Task: estimate the r2SCAN+rVV10//rev-vdW-DF2 result for the reaction CH4* → CH3* + H* on Ir(111) (remark: not checked against measurements).
Answer: reaction energy (each species adsorbed separately) -0.25 eV

Task: estimate the r2SCAN+rVV10 result for the reaction Mo(CO)5* + H2 → Mo(CO)4(H2)* + CO on β-Si3N4(0001) with 6.0 OH and 6.0 NH per nm², carrying the product of Mo(CO)6 → Mo(CO)5* + CO (1.50 nm² surface unit cell) (remark: not checked against measurements; the slab has a lower form).
Answer: reaction energy (from the separated reactants to the adsorbed products) 0.77 eV, reaction energy (from the separated reactants to the separated products) 0.99 eV and desorption energy of the gaseous product 0.22 eV

Q: What does rev-vdW-DF2 give for the reaction MoO(acac)2(OH)* → MoO2(acac)2* + H* on Mo(321) (acac: acetylacetonate) (remark: this method puts whole depositions too far uphill)?
A: The reaction energy (each species adsorbed separately) is 0.20 eV.

Task: estimate the r2SCAN+rVV10 result for the reaction Mo(PhEt)2 → C16H19Mo* + H* (by C-H scission; Mo(PhEt)2 = bis(ethylbenzene)molybdenum) on pristine Ru(0001) (1.01 nm² surface unit cell) (remark: not checked against measurements; a structure isn't fully relaxed).
Answer: reaction energy (from the separated reactants to the adsorbed products, with the surface annealed) -3.87 eV

Task: estimate the optB88-vdW//rev-vdW-DF2 result for O* + NH2* → OH* + NH* on Si-terminated NiSi2(111) (remark: not checked against measurements).
Answer: reaction energy (each species adsorbed separately) 0.12 eV

Q: What does r2SCAN+rVV10 give for the etch step (*Cl)2(*N)GaCl → the surface without it + GaCl3(g) (GaCl3 leaving; once the site has reacted with 3 Cl2) on clean GaN(10-10) surface (0.99 nm² supercell) (remark: not checked against measurements)?
A: The reaction energy (to the separated products) is 2.06 eV and the desorption energy of the gaseous product is 3.06 eV.

Task: estimate the r2SCAN+rVV10 result for the reaction O-H* + HfCl4 → O-HfCl3* + HCl at a full inhibitor layer of trimethoxy(propyl)silane (bound by Si(nPr)(OMe)3 + H* → SiC5H13O2* + CH4O; 2.8 per nm²), less one molecule per cell, on amorphous SiO2 surface with an OH density of 4.1 nm⁻² (1.45 nm² surface unit cell) (remark: not checked against measurements; one patch of a glass that a learned potential made; the slab has a lower form).
Answer: reaction energy (from the separated reactants to the adsorbed products) -1.12 eV

Q: What does RPBE//rev-vdW-DF2 give for the reaction CH2NH* → CH2* + NH* on Cu(111) (remark: not checked against measurements)?
A: The reaction energy (each species adsorbed separately) is 1.18 eV.

Task: estimate the r2SCAN+rVV10 result for the reaction Si-N + H2O → Si-OH + H-N of one molecule with one Si-N bond in Si28B24N54C8H10 model of amorphous SiBCN with 8 at.% hydrogen (at one 1.81 Å bond picked for a low product, with the attacked Si bonded to 4 N, and the leaving N to 2 B and 1 Si at angles of 98° and 110° to the bond) (remark: this method missed its lab check on reaction energies; the glass is a bond-switching model; this glass's gap and easiest reactions may be those of defects; the molecule splits at another bond first).
Answer: reaction energy (from the free gas and the empty glass, negative if favourable) -3.25 eV

Q: What does RPBE//rev-vdW-DF2 give for CHCO* dissociation to CHC* + O* at the (110) surface of tungsten (remark: not checked against measurements)?
A: The reaction energy (each species adsorbed separately) is -1.90 eV.

Task: estimate the RPBE//rev-vdW-DF2 result for the reaction Al(N(CH3)2)2F* → Al(N(CH3)2)F* + N(CH3)2* on Al-terminated Al3Ta(110) (remark: this method puts whole depositions too far uphill).
Answer: reaction energy (each species adsorbed separately) 0.31 eV

Q: What does r2SCAN+rVV10 give for the reaction Hthd → C11H19O2* + H* (by C-H scission, with the H going to the surface's N; Hthd = 2,2,6,6-tetramethyl-3,5-heptanedione (enol)) on clean TiN(100) (1.78 nm² surface unit cell) (remark: not checked against measurements)?
A: The reaction energy (from the separated reactants to the adsorbed products) is -0.36 eV.

Q: What does r2SCAN+rVV10//rev-vdW-DF2 give for surface decomposition of CH3NCH2* to CH3NCH* + H* on the Al termination of Al3Ti(110) (remark: not checked against measurements)?
A: The reaction energy (each species adsorbed separately) is 0.17 eV.

Q: What does optB88-vdW//rev-vdW-DF2 give for the MoSi2(10-11) surface reaction CH2NH* → CH2N* + H* (hexagonal crystal structure, Si-terminated slab) (remark: not checked against measurements)?
A: The reaction energy (each species adsorbed separately) is 0.11 eV.

Q: What does HSE06-D3(BJ)//r2SCAN+rVV10 give for the reaction Ru(tmm)(CO)3 → Ru(tmm)(CO)2* + CO (Ru(tmm)(CO)3 = tricarbonyl(trimethylenemethane)ruthenium) at a full inhibitor layer of acetic acid (bound by AcOH + OH* → C2H3O2* + H2O; 3.4 per nm²), less one molecule per cell, on model native oxide of W: a-WO3, 4.1 OH nm⁻² (1.46 nm² surface unit cell) (remark: not checked against measurements; one patch of a glass that a learned potential made)?
A: The reaction energy (from the separated reactants to the adsorbed products) is 0.59 eV.

Q: What does optB88-vdW//rev-vdW-DF2 give for COH(ads) → CO(ads) + H(ads) on CoSi2(110) with mixed Co/Si termination (remark: not checked against measurements)?
A: The reaction energy (each species adsorbed separately) is -1.36 eV.

Task: estimate the r2SCAN+rVV10 result for the etch step *RhCl + *Cl → RhCl2(g) (the Rh is an adatom, and takes Cl from the terrace) on Rh(111) with 1.0 Cl per nm² on its terrace (0.99 nm² cell) (remark: not checked against measurements; r2SCAN+rVV10's magnetism here may be an artefact; the open-shell product is less sure).
Answer: reaction energy (to the separated products) 4.37 eV and desorption energy of the gaseous product 4.56 eV

Q: What does rev-vdW-DF2 give for IrI3(ads) → IrI2(ads) + I(ads) on IrAl(110) with mixed Al/Ir termination (remark: this method puts whole depositions too far uphill)?
A: The reaction energy (each species adsorbed separately) is -0.39 eV.

Task: estimate the r2SCAN+rVV10//rev-vdW-DF2 result for the reaction SiH3Br* → SiH2Br* + H* on Si-terminated C49-TiSi2(021) (axes a < c < b) (remark: not checked against measurements).
Answer: reaction energy (each species adsorbed separately) -1.29 eV

Task: estimate the r2SCAN+rVV10 result for the reaction O-H* + TaCl5 → O-TaCl4* + HCl (first ligand exchange) on hydroxylated (001) surface of monoclinic HfO2, bearing 7.6 bridging OH groups per square nanometre (surface cell area 1.06 nm²) (remark: not checked against measurements; other bonds change too).
Answer: reaction energy (from the separated reactants to the separated products) -1.83 eV, reaction energy (from the separated reactants to the adsorbed products, before desorption) -2.37 eV and desorption energy of the gaseous product 0.55 eV

Task: estimate the optB88-vdW//rev-vdW-DF2 result for the reaction Cu(CH3C(O)CHC(CH2)O)(acac)* → Cu(acac)* + CH3C(O)CHC(CH2)O* on Al-terminated θ-CuAl2(001) (acac: acetylacetonate) (remark: this method puts whole depositions too far uphill; the surface itself rearranges; a bond is so stretched that an adsorbate may be little more than its pieces).
Answer: reaction energy (each species adsorbed separately) -1.05 eV